Crystal, Space group, Method, Result
Gd2MgSe4, I-42d, r2SCAN, site magnetic moment (max.) 6.98 μB; magnetisation μ_0M 0.00 T; E(lowest non-FM order) − E(FM) -1 meV per magnetic atom
Re2CoB2, Immm, r2SCAN, modulus of rigidity (G) 173 GPa; modulus of elasticity 450 GPa